Relaxed structures from a DFT study of these cases:
- a Si vacancy with added 2 H near the interface of SiO2 on Si0.75Ge0.25(001) strained to Si
- a Si vacancy near the interface of SiO2 on Si0.75Ge0.25(001) strained to Si

They can include metastable forms and reference structures, such as a clean host or a free molecule. Learned potentials proposed many of the starting structures, and made any amorphous part.

A periodic cell (Ge20H8O69Si112), relaxed in r2SCAN:
209
Lattice="10.8886 0 0 0 10.8886 0 0.5327 0.1803 30.2467" pbc="T T T"
O 2.812 8.229 0.147
O 8.322 2.745 0.246
Si 4.398 4.137 0.635
Si 1.653 7.132 0.584
Si 3.935 9.349 0.625
Si 1.281 1.31 0.706
Si 9.143 9.134 0.749
Si 7.248 1.594 0.754
Si 9.436 3.815 0.836
Si 7.449 7.412 0.763
Si 2.807 5.445 1.838
Si 5.577 8.238 1.945
Si 2.828 0.075 1.967
Si 8.319 5.562 1.975
Si 0.098 8.236 1.962
Si 5.683 2.8 2.051
Si 8.29 10.885 2.091
Si 0.042 2.64 2.173
Si 4.212 1.443 3.325
Si 1.495 4.109 3.314
Si 4.196 6.809 3.255
Si 1.467 9.59 3.34
Si 6.993 4.186 3.399
Si 9.701 6.853 3.378
Si 6.848 9.593 3.406
Si 9.606 1.317 3.519
Si 2.874 2.805 4.709
Ge 5.528 5.486 4.744
Si 2.867 8.21 4.652
Si 8.3 8.241 4.712
Ge 5.509 0.068 4.789
Si 8.307 2.797 4.783
Ge 0.138 5.454 4.758
Ge 0.122 10.861 4.838
Ge 1.515 1.44 6.144
Ge 1.529 6.879 6.133
Ge 6.953 6.881 6.132
Si 4.154 9.542 6.132
Ge 6.922 1.459 6.185
Si 4.183 4.124 6.165
Si 9.658 4.108 6.177
Si 9.599 9.544 6.205
Si 8.298 5.473 7.524
Si 5.56 8.242 7.506
Si 10.988 8.201 7.528
Si 2.845 10.921 7.52
Si 8.29 0.077 7.578
Si 5.544 2.809 7.564
Si 11.014 2.779 7.551
Si 2.861 5.493 7.552
Si 4.18 1.424 8.875
Si 1.501 4.106 8.907
Si 6.95 4.136 8.923
Si 9.643 6.834 8.886
Si 4.232 6.881 8.885
Si 1.464 9.572 8.864
Si 6.915 9.579 8.894
Si 9.629 1.486 8.951
Si 8.277 8.195 10.226
Si 2.875 8.261 10.208
Ge 5.533 0.074 10.269
Si 2.874 2.774 10.284
Ge 10.984 5.442 10.285
Ge 5.562 5.483 10.307
Ge 10.986 10.936 10.266
Si 8.312 2.885 10.384
Ge 1.587 6.822 11.58
Si 9.599 9.537 11.595
Si 4.128 9.632 11.648
Ge 1.492 1.433 11.69
Ge 6.907 1.458 11.712
Si 4.217 4.096 11.711
Ge 6.949 6.886 11.735
Si 9.618 4.285 11.867
Si 11.041 8.182 12.832
Si 5.469 8.277 12.966
Si 8.22 10.829 12.988
Si 10.989 2.788 13.062
Si 2.892 5.459 13.072
Si 2.826 10.934 13.124
Si 5.55 2.811 13.171
Si 8.279 5.723 13.364
H 10.203 7.254 13.647
Si 9.612 1.296 14.248
Si 1.452 9.39 14.294
Si 1.538 4.071 14.419
Si 4.255 6.885 14.386
Si 6.848 9.489 14.385
Si 4.182 1.421 14.534
Si 6.984 4.153 14.55
H 10.215 6.33 15.547
Si 8.176 7.925 15.549
Si 10.872 10.67 15.511
Si 8.369 2.613 15.729
Si 2.778 8.095 15.749
Si 3.006 2.943 15.94
Ge 5.721 5.7 15.866
Ge 5.55 10.882 15.88
Ge 0.298 5.262 16.05
O 1.044 0.695 16.365
Si 9.382 9.506 16.876
Si 7.321 1.034 17.12
Si 10.076 3.468 17.08
Si 4.226 4.514 17.114
Si 3.953 9.576 17.096
Si 1.897 6.477 17.26
O 2.297 2.518 17.411
Si 0.809 1.856 17.463
Ge 6.94 7.142 17.475
O 8.332 10.661 17.459
O 3.131 5.542 17.797
H 3.054 10.496 17.845
O 9.993 8.768 18.21
O 5.089 3.765 18.272
O 6.928 1.857 18.487
H 9.68 3.762 18.47
O 1.175 7.141 18.559
Si 5.352 8.533 18.607
O 0.368 1.106 18.822
Si 6.391 3.271 19.085
O 7.569 4.394 19.107
Si 10.623 7.589 19.133
O 9.61 6.31 19.17
Si 8.017 5.951 19.343
O 5.944 9.826 19.456
O 4.753 7.514 19.756
Si 10.936 1.202 20.394
O 5.892 3.038 20.59
O 10.925 8.154 20.615
O 9.336 1.157 20.721
O 0.685 2.579 20.913
O 7.74 6.269 20.929
O 4.631 0.765 21.013
Si 5.636 10.391 20.951
O 0.692 10.752 21.048
O 3.286 2.979 21.202
Si 4.562 7.652 21.365
Si 4.73 2.323 21.451
O 1.598 4.947 21.638
Si 10.888 9.408 21.63
O 7.025 10.901 21.576
O 3.037 7.253 21.727
Si 1.812 3.329 21.786
O 4.934 9.18 21.778
Si 8.58 0.259 21.854
O 9.32 9.711 21.921
O 5.529 6.655 22.18
Si 7.024 6.087 22.379
Si 2.34 6.052 22.558
O 6.992 4.533 22.856
O 5.21 2.523 22.989
O 0.765 9.078 23
O 8.728 1.004 23.271
O 1.59 2.79 23.291
O 3.497 5.232 23.339
O 7.723 6.95 23.564
O 1.358 6.645 23.69
Si 6.203 3.496 23.829
H 2.031 3.216 24.033
Si 0.662 8.01 24.199
O 10.023 7.685 24.519
Si 8.091 1.22 24.731
O 7.198 2.567 24.696
O 5.348 4.364 24.896
Si 3.931 5.125 24.882
Si 8.562 7.198 24.926
O 7.196 10.806 25.138
O 2.754 4.222 25.547
O 4.054 6.586 25.548
O 1.355 8.6 25.516
O 8.664 5.797 25.749
O 9.326 1.447 25.75
O 7.937 8.362 25.878
O 5.428 8.853 25.943
Si 6.88 9.565 26.141
H 2.812 10.595 26.065
O 0.754 2.719 26.388
Si 4.542 7.677 26.644
Si 2.135 9.437 26.657
Si 2.033 3.592 26.848
Si 10.155 2.253 26.872
O 9.346 3.618 27.224
Si 8.954 5.196 27.225
O 3.245 8.408 27.285
O 3.112 2.642 27.581
O 6.927 10.201 27.641
O 5.283 4.181 27.654
O 1.63 4.813 27.819
O 5.411 6.859 27.751
O 1.086 9.968 27.774
O 10.178 6.05 27.893
O 5.374 1.474 27.962
O 10.357 1.212 28.103
O 7.604 5.373 28.091
Si 4.567 2.845 28.25
Si 6.017 5.472 28.334
Si 6.16 0.26 28.71
Si 0.572 5.571 28.774
Si 11.029 10.79 28.797
O 9.916 9.78 29.416
O 1.367 6.782 29.495
O 5.107 10.229 29.531
H 7.698 7.358 29.575
O 7.227 0.968 29.69
O 4.423 3.139 29.84
O 10.901 4.509 29.847
O 5.745 5.403 29.938
H 2.331 2.45 29.974
O 0.979 0.366 30.095

A periodic cell (Ge20H8O69Si112, charge -2), relaxed in r2SCAN:
209
Lattice="10.8886 0 0 0 10.8886 0 0.5327 0.1803 30.2467" pbc="T T T"
O 2.828 8.201 0.133
O 8.341 2.71 0.234
Si 4.415 4.125 0.646
Si 1.669 7.108 0.591
Si 3.946 9.324 0.625
Si 1.293 1.292 0.712
Si 9.156 9.113 0.744
Si 7.261 1.572 0.763
Si 9.451 3.783 0.833
Si 7.465 7.388 0.753
Si 2.823 5.424 1.846
Si 5.592 8.212 1.937
Si 2.838 0.046 1.964
Si 8.334 5.531 1.957
Si 0.112 8.213 1.958
Si 5.698 2.779 2.054
Si 8.303 10.858 2.093
Si 0.056 2.617 2.177
Si 4.228 1.409 3.32
Si 1.513 4.079 3.319
Si 4.218 6.785 3.26
Si 1.486 9.56 3.342
Si 7.018 4.16 3.397
Si 9.716 6.812 3.362
Si 6.864 9.557 3.406
Si 9.626 1.285 3.522
Si 2.89 2.765 4.707
Ge 5.552 5.456 4.745
Si 2.885 8.18 4.658
Si 8.314 8.189 4.702
Ge 5.521 0.031 4.788
Si 8.327 2.766 4.784
Ge 0.151 5.425 4.756
Ge 0.141 10.828 4.843
Ge 1.545 6.844 6.132
Ge 6.966 6.85 6.146
Si 4.17 9.509 6.145
Ge 1.538 1.403 6.155
Ge 6.945 1.418 6.177
Si 4.205 4.084 6.153
Si 9.68 4.074 6.18
Si 9.625 9.475 6.185
Si 8.323 5.441 7.528
Si 2.882 5.452 7.534
Si 5.564 8.204 7.53
Si 11.016 8.162 7.542
Si 2.858 10.877 7.543
Si 8.31 10.886 7.536
Si 0.148 2.742 7.556
Si 5.56 2.764 7.552
Si 4.203 1.386 8.883
Si 9.664 1.367 8.892
Si 1.537 4.079 8.903
Si 6.96 4.093 8.901
Si 4.21 6.843 8.897
Si 9.669 6.797 8.9
Si 1.487 9.524 8.904
Si 6.942 9.542 8.902
Si 8.328 8.189 10.241
Si 2.902 2.743 10.289
Si 8.321 2.728 10.262
Ge 11.04 5.419 10.288
Ge 5.567 5.453 10.279
Si 2.85 8.186 10.283
Ge 5.543 10.912 10.283
Ge 10.995 10.87 10.309
Ge 1.551 1.373 11.7
Ge 6.926 1.419 11.708
Si 9.675 4.032 11.664
Si 4.238 4.082 11.714
Ge 1.493 6.842 11.727
Ge 6.981 6.832 11.674
Si 9.678 9.438 11.692
Si 4.165 9.567 11.683
Si 8.371 5.425 13.014
Si 5.559 8.232 12.99
Si 8.269 10.819 12.98
Si 11.072 2.745 13.067
Si 2.896 5.428 13.082
Si 10.822 7.966 13.13
Si 5.599 2.816 13.174
Si 2.868 10.893 13.159
H 9.413 6.452 13.505
Si 1.393 9.367 14.245
Si 9.634 1.298 14.256
Si 4.26 6.895 14.373
Si 6.853 9.571 14.41
Si 4.214 1.452 14.539
Si 1.512 4.126 14.486
Si 7.075 4.172 14.507
H 8.918 7.262 15.209
Si 10.925 10.715 15.548
Si 8.464 2.689 15.735
Ge 10.943 5.573 15.731
Si 2.755 8.124 15.701
Ge 5.79 5.739 15.818
Si 3.035 2.984 15.919
Si 8.133 8.303 15.893
Ge 5.585 10.956 15.913
O 1.108 0.82 16.3
Si 10.219 3.657 16.977
Si 7.355 1.188 17.143
Si 4.234 4.597 17.065
Si 1.787 6.449 17.099
Si 3.929 9.613 17.05
Si 9.435 9.765 17.087
Si 0.857 1.967 17.419
O 2.381 2.557 17.426
Ge 6.858 7.191 17.544
O 3.101 5.615 17.684
O 8.432 10.947 17.676
H 3.023 10.54 17.785
O 5.057 3.962 18.331
H 9.738 3.908 18.359
O 1.138 7.155 18.45
O 10.05 8.976 18.404
O 6.849 2.005 18.476
Si 5.26 8.561 18.608
O 0.412 1.172 18.777
Si 6.357 3.41 19.094
Si 10.669 7.661 19.133
O 7.575 4.486 19.167
O 9.587 6.44 19.197
Si 8.008 6.053 19.36
O 5.899 9.841 19.466
O 4.651 7.576 19.795
Si 10.956 1.226 20.336
O 5.867 3.129 20.606
O 11.065 8.132 20.647
O 9.359 1.166 20.695
O 0.673 2.602 20.914
O 4.655 0.806 21.032
O 7.741 6.359 20.966
Si 5.638 10.416 20.951
O 0.721 10.78 21.009
O 3.271 2.998 21.231
Si 4.731 2.368 21.447
Si 4.536 7.706 21.396
O 1.592 4.979 21.64
Si 10.945 9.425 21.597
O 7.05 10.899 21.556
Si 8.61 0.249 21.808
Si 1.791 3.356 21.782
O 3.02 7.314 21.81
O 4.941 9.225 21.823
O 9.363 9.705 21.861
O 5.504 6.689 22.2
Si 7.008 6.139 22.386
Si 2.32 6.079 22.572
O 6.998 4.581 22.864
O 5.211 2.557 22.993
O 0.782 9.137 23.012
O 8.748 0.968 23.25
O 1.551 2.837 23.296
O 3.473 5.248 23.355
O 7.687 6.99 23.599
O 1.317 6.659 23.699
Si 6.217 3.522 23.814
H 2.027 3.249 24.023
Si 0.655 8.049 24.186
O 10.008 7.751 24.505
Si 8.103 1.218 24.696
O 7.223 2.577 24.658
O 5.363 4.38 24.897
Si 3.938 5.129 24.883
Si 8.564 7.229 24.931
O 7.196 10.816 25.132
O 1.355 8.607 25.517
O 2.775 4.211 25.555
O 4.055 6.587 25.559
O 9.334 1.448 25.725
O 8.702 5.823 25.744
O 7.946 8.376 25.908
O 5.434 8.855 25.946
Si 6.883 9.579 26.141
H 2.823 10.595 26.061
O 0.765 2.706 26.382
Si 4.548 7.679 26.649
Si 2.14 9.44 26.654
Si 2.041 3.581 26.846
Si 10.159 2.246 26.854
O 9.356 3.619 27.196
Si 8.966 5.198 27.215
O 3.25 8.413 27.284
O 3.114 2.63 27.586
O 5.278 4.178 27.65
O 6.93 10.212 27.638
O 1.631 4.806 27.804
O 5.415 6.857 27.754
O 1.093 9.976 27.766
O 10.183 6.04 27.908
O 5.375 1.47 27.965
O 10.347 1.201 28.083
O 7.603 5.361 28.06
Si 4.569 2.84 28.256
Si 6.021 5.464 28.332
Si 6.159 0.255 28.717
Si 0.58 5.55 28.78
Si 11.026 10.787 28.793
O 9.921 9.767 29.404
O 1.381 6.755 29.497
O 5.108 10.211 29.522
H 7.717 7.343 29.561
O 7.229 0.957 29.692
O 4.432 3.135 29.84
O 10.917 4.467 29.832
O 5.764 5.386 29.933
H 2.352 2.427 29.98
O 0.975 0.372 30.082

A periodic cell (Ge20H8O69Si112, charge -2), relaxed in r2SCAN:
209
Lattice="10.8886 0 0 0 10.8886 0 0.5327 0.1803 30.2467" pbc="T T T"
O 2.812 8.194 0.146
O 8.324 2.701 0.242
Si 4.403 4.116 0.644
Si 1.656 7.098 0.604
Si 3.934 9.315 0.634
Si 1.282 1.283 0.719
Si 7.246 1.561 0.769
Si 9.436 3.774 0.84
Si 7.451 7.381 0.765
Si 9.143 9.106 0.753
Si 2.81 5.413 1.856
Si 2.824 0.036 1.975
Si 8.317 5.521 1.969
Si 0.095 8.202 1.972
Si 5.576 8.203 1.951
Si 5.68 2.768 2.06
Si 8.286 10.848 2.105
Si 0.038 2.603 2.185
Si 4.21 1.402 3.335
Si 1.494 4.068 3.329
Si 4.2 6.775 3.273
Si 6.997 4.15 3.408
Si 9.695 6.803 3.379
Si 6.846 9.549 3.421
Si 1.467 9.552 3.355
Si 9.606 1.277 3.534
Si 2.869 2.757 4.723
Si 2.863 8.17 4.671
Si 8.29 8.179 4.72
Si 8.305 2.756 4.798
Ge 0.133 5.413 4.773
Ge 5.53 5.446 4.76
Ge 5.502 10.911 4.805
Ge 0.12 10.819 4.857
Ge 1.514 1.396 6.172
Ge 6.923 1.411 6.196
Si 4.181 4.077 6.172
Si 9.655 4.063 6.199
Ge 1.525 6.835 6.151
Ge 6.939 6.839 6.167
Si 4.146 9.5 6.16
Si 9.6 9.468 6.201
Si 11.01 2.731 7.58
Si 5.538 2.759 7.571
Si 2.858 5.444 7.562
Si 8.297 5.43 7.55
Si 5.533 8.193 7.552
Si 10.988 8.152 7.557
Si 2.834 10.869 7.559
Si 8.285 10.878 7.558
Si 4.177 1.382 8.898
Si 9.632 1.362 8.922
Si 1.503 4.075 8.93
Si 6.936 4.083 8.929
Si 4.187 6.83 8.933
Si 9.643 6.789 8.92
Si 1.458 9.516 8.918
Si 6.91 9.533 8.92
Si 2.876 2.737 10.306
Si 8.298 2.728 10.301
Ge 5.56 5.449 10.321
Ge 10.995 5.403 10.321
Si 2.813 8.182 10.305
Si 8.289 8.17 10.258
Ge 5.515 10.909 10.299
Ge 10.972 10.863 10.331
Ge 1.519 1.375 11.72
Ge 6.899 1.408 11.732
Si 4.211 4.074 11.733
Si 9.607 4.058 11.727
Ge 6.979 6.82 11.733
Si 9.619 9.444 11.7
Si 4.131 9.565 11.692
Ge 1.454 6.834 11.75
Si 5.537 8.25 12.996
Si 8.212 10.791 13.017
Si 11.035 2.755 13.079
Si 2.868 5.425 13.098
Si 10.765 7.984 13.148
Si 5.575 2.807 13.188
Si 8.417 5.521 13.16
Si 2.833 10.887 13.171
H 9.651 6.582 13.378
Si 9.595 1.296 14.258
Si 1.373 9.348 14.294
Si 4.252 6.887 14.368
Si 1.476 4.136 14.506
Si 7.051 4.17 14.518
Si 6.869 9.486 14.473
Si 4.186 1.444 14.551
Si 8.241 7.715 15.347
Si 10.957 10.784 15.548
Si 2.758 8.101 15.717
Si 8.43 2.67 15.752
Ge 10.898 5.59 15.763
Ge 5.799 5.773 15.834
Si 3.028 3.006 15.926
Ge 5.549 10.916 15.902
H 9.218 8.818 16.033
O 1.146 0.896 16.263
Si 10.181 3.659 16.988
Si 7.293 1.15 17.124
Si 4.235 4.618 17.072
Si 1.777 6.446 17.113
Si 3.937 9.572 17.079
Si 9.542 9.859 17.155
Si 0.86 2.01 17.414
Ge 7.037 7.275 17.442
O 2.379 2.604 17.454
O 8.325 10.825 17.624
O 3.083 5.606 17.705
H 3.021 10.467 17.845
O 5.055 3.935 18.315
H 9.725 3.883 18.383
O 9.986 8.925 18.41
O 6.847 1.972 18.478
O 1.142 7.181 18.459
Si 5.378 8.56 18.571
O 0.374 1.158 18.735
Si 6.359 3.393 19.077
O 7.573 4.472 19.129
O 9.614 6.393 19.227
Si 10.662 7.63 19.153
Si 8.012 6.039 19.326
O 5.936 9.872 19.44
O 4.813 7.54 19.761
Si 10.95 1.236 20.307
O 5.879 3.127 20.596
O 9.357 1.186 20.686
O 11.054 8.14 20.652
O 0.691 2.611 20.855
O 7.733 6.332 20.938
Si 5.645 10.43 20.924
O 4.65 0.811 21.01
O 0.714 10.787 20.976
O 3.28 3.008 21.212
Si 4.736 2.371 21.432
Si 4.595 7.692 21.351
O 1.6 4.988 21.605
Si 10.935 9.443 21.588
O 7.044 10.927 21.553
Si 1.795 3.366 21.746
O 3.066 7.29 21.716
Si 8.604 0.272 21.802
O 4.949 9.225 21.776
O 9.353 9.725 21.844
O 5.533 6.705 22.224
Si 7.033 6.13 22.376
Si 2.345 6.093 22.521
O 7.004 4.575 22.866
O 5.209 2.556 22.98
O 0.769 9.176 23.006
O 8.749 0.982 23.247
O 1.531 2.845 23.255
O 3.474 5.256 23.333
O 1.35 6.703 23.637
O 7.745 6.977 23.574
Si 6.21 3.52 23.81
H 1.992 3.258 23.991
Si 0.677 8.069 24.169
O 10.044 7.744 24.526
Si 8.097 1.219 24.695
O 7.209 2.571 24.66
O 5.346 4.376 24.887
Si 3.926 5.132 24.866
Si 8.59 7.224 24.925
O 7.197 10.811 25.128
O 2.755 4.223 25.539
O 4.046 6.587 25.548
O 1.399 8.624 25.49
O 9.327 1.448 25.725
O 8.711 5.82 25.745
O 7.954 8.374 25.888
O 5.439 8.843 25.941
Si 6.886 9.57 26.135
H 2.834 10.615 26.103
O 0.76 2.702 26.374
Si 4.548 7.671 26.643
Si 2.149 9.443 26.66
Si 2.035 3.582 26.836
Si 10.157 2.242 26.854
O 9.356 3.615 27.201
Si 8.966 5.194 27.218
O 3.256 8.411 27.287
O 3.115 2.631 27.567
O 5.288 4.161 27.646
O 6.924 10.201 27.635
O 5.41 6.841 27.747
O 1.622 4.794 27.81
O 1.076 9.95 27.763
O 10.181 6.036 27.915
O 5.362 1.453 27.969
O 10.349 1.191 28.078
O 7.602 5.359 28.06
Si 4.565 2.83 28.251
Si 6.019 5.452 28.331
Si 6.151 0.24 28.72
Si 0.574 5.539 28.789
Si 11.022 10.775 28.792
O 9.913 9.766 29.415
O 1.375 6.742 29.508
O 5.103 10.194 29.528
H 7.699 7.337 29.573
O 7.218 0.945 29.696
O 4.418 3.131 29.834
O 10.902 4.458 29.839
O 5.754 5.375 29.931
H 2.344 2.427 29.996
O 0.982 0.362 30.073

A periodic cell (Ge20H8O69Si112, charge -1, net moment 1 μB), relaxed in r2SCAN:
209
Lattice="10.8886 0 0 0 10.8886 0 0.5327 0.1803 30.2467" pbc="T T T"
O 2.833 8.195 0.139
O 8.346 2.708 0.24
Si 4.423 4.117 0.642
Si 1.674 7.101 0.588
Si 3.951 9.318 0.627
Si 1.298 1.283 0.71
Si 9.163 9.104 0.744
Si 7.268 1.566 0.761
Si 9.458 3.778 0.835
Si 7.474 7.378 0.756
Si 2.831 5.417 1.842
Si 5.6 8.206 1.936
Si 2.843 0.039 1.967
Si 8.343 5.524 1.965
Si 0.119 8.206 1.959
Si 5.706 2.772 2.053
Si 8.312 10.852 2.09
Si 0.066 2.61 2.176
Si 4.237 1.404 3.319
Si 1.524 4.072 3.315
Si 4.226 6.777 3.255
Si 1.491 9.553 3.341
Si 7.024 4.151 3.398
Si 9.728 6.808 3.367
Si 6.875 9.552 3.403
Si 9.634 1.278 3.517
Si 2.903 2.763 4.705
Ge 5.558 5.45 4.742
Si 2.895 8.173 4.65
Si 8.325 8.188 4.7
Ge 5.535 0.028 4.784
Si 8.336 2.758 4.781
Ge 0.17 5.418 4.755
Ge 0.147 10.822 4.838
Ge 1.547 1.399 6.142
Ge 1.571 6.832 6.132
Ge 6.979 6.842 6.137
Si 4.182 9.503 6.131
Ge 6.957 1.411 6.179
Si 4.219 4.077 6.156
Si 9.69 4.07 6.17
Si 9.635 9.473 6.186
Si 0.159 2.741 7.54
Si 2.909 5.447 7.549
Si 8.331 5.432 7.522
Si 0.141 8.149 7.526
Si 5.579 8.199 7.513
Si 2.875 10.878 7.522
Si 8.32 10.883 7.545
Si 5.579 2.763 7.555
Si 4.213 1.383 8.87
Si 9.666 1.393 8.887
Si 1.541 4.073 8.895
Si 6.98 4.091 8.911
Si 4.271 6.827 8.905
Si 9.679 6.791 8.885
Si 1.509 9.514 8.869
Si 6.939 9.532 8.897
Si 2.904 8.197 10.238
Si 8.311 8.155 10.225
Ge 11.032 10.895 10.247
Si 2.918 2.747 10.272
Si 8.339 2.752 10.292
Ge 11.019 5.39 10.277
Ge 5.646 5.464 10.331
Ge 5.55 10.914 10.274
Ge 1.573 6.793 11.62
Si 9.619 9.528 11.575
Ge 1.57 1.363 11.667
Ge 6.917 1.429 11.703
Si 4.256 4.08 11.697
Si 9.67 4.063 11.734
Si 4.197 9.55 11.678
Ge 7.108 6.794 11.788
Si 11.014 8.181 12.855
Si 11.072 2.697 13.034
Si 5.592 8.207 12.985
Si 8.245 10.825 12.98
Si 2.912 5.418 13.065
Si 2.877 10.89 13.13
Si 5.576 2.803 13.172
Si 8.553 5.465 13.251
H 10.118 7.259 13.62
Si 9.611 1.298 14.25
Si 1.406 9.435 14.298
Si 1.524 4.068 14.417
Si 4.267 6.887 14.354
Si 6.853 9.556 14.415
Si 4.192 1.433 14.541
Si 7.045 4.166 14.487
H 9.034 7.36 15.334
Ge 10.879 5.44 15.616
Si 10.866 10.736 15.587
Si 8.387 2.661 15.713
Si 2.764 8.13 15.667
Ge 5.759 5.725 15.826
Si 3.015 2.967 15.926
Ge 5.558 10.927 15.911
Si 8.118 8.339 15.954
O 1.059 0.852 16.305
Si 10.122 3.627 16.96
Si 1.684 6.507 17
Si 4.161 4.619 17.059
Si 3.897 9.607 17.064
Si 7.279 1.204 17.152
Si 9.368 9.823 17.157
Si 0.812 1.988 17.437
O 2.332 2.581 17.429
Ge 6.815 7.188 17.545
O 2.946 5.603 17.576
O 8.378 0.125 17.734
H 2.966 10.546 17.747
H 9.664 3.993 18.319
O 1.019 7.192 18.336
O 6.716 2.062 18.425
O 4.952 4.058 18.378
O 9.975 9.028 18.467
Si 5.225 8.558 18.626
O 0.356 1.195 18.782
Si 6.26 3.456 19.099
Si 10.603 7.683 19.131
O 7.506 4.503 19.158
O 9.53 6.457 19.18
Si 7.955 6.062 19.373
O 5.868 9.837 19.469
O 4.623 7.559 19.796
Si 10.922 1.218 20.354
O 5.806 3.141 20.608
O 11.069 8.114 20.63
O 9.327 1.146 20.706
O 0.636 2.591 20.932
O 4.641 0.798 21.037
O 7.712 6.362 20.973
Si 5.614 10.403 20.965
O 0.702 10.764 20.989
O 3.228 2.965 21.26
Si 4.506 7.688 21.404
Si 4.696 2.357 21.467
Si 10.937 9.406 21.59
O 7.032 10.866 21.567
O 1.564 4.962 21.657
Si 8.592 0.217 21.821
Si 1.753 3.34 21.812
O 2.992 7.29 21.806
O 4.906 9.21 21.82
O 9.352 9.675 21.846
O 5.48 6.678 22.204
Si 6.984 6.13 22.401
Si 2.299 6.061 22.589
O 6.981 4.568 22.858
O 5.199 2.542 23.002
O 0.78 9.12 22.998
O 8.745 0.928 23.263
O 1.502 2.826 23.323
O 3.459 5.232 23.361
O 7.665 6.979 23.609
O 1.303 6.649 23.715
Si 6.209 3.509 23.819
H 1.982 3.23 24.053
Si 0.641 8.044 24.188
O 9.988 7.759 24.486
O 7.224 2.563 24.649
Si 8.098 1.201 24.707
O 5.358 4.37 24.899
Si 3.93 5.114 24.89
Si 8.556 7.223 24.935
O 7.185 10.805 25.144
O 1.335 8.611 25.516
O 2.771 4.192 25.559
O 4.047 6.574 25.561
O 9.327 1.439 25.734
O 8.713 5.816 25.741
O 7.937 8.363 25.916
O 5.425 8.845 25.952
H 2.82 10.588 26.055
Si 6.875 9.565 26.15
O 0.761 2.694 26.392
Si 4.537 7.669 26.651
Si 2.133 9.438 26.651
Si 10.153 2.239 26.862
Si 2.038 3.569 26.855
O 9.352 3.614 27.202
Si 8.966 5.193 27.215
O 3.236 8.404 27.28
O 3.111 2.62 27.598
O 6.928 10.197 27.647
O 5.274 4.171 27.652
O 1.631 4.8 27.808
O 5.401 6.85 27.761
O 1.093 9.978 27.768
O 10.181 6.034 27.915
O 5.379 1.464 27.965
O 10.34 1.197 28.095
O 7.599 5.364 28.052
Si 4.57 2.831 28.258
Si 6.018 5.459 28.329
Si 6.16 0.25 28.719
Si 0.581 5.546 28.781
Si 11.025 10.783 28.795
O 9.925 9.757 29.408
O 1.383 6.751 29.5
O 5.108 10.212 29.529
H 7.728 7.325 29.566
O 7.231 0.951 29.695
O 4.439 3.123 29.845
O 10.924 4.466 29.84
O 5.77 5.378 29.934
H 2.36 2.417 29.979
O 0.973 0.364 30.09
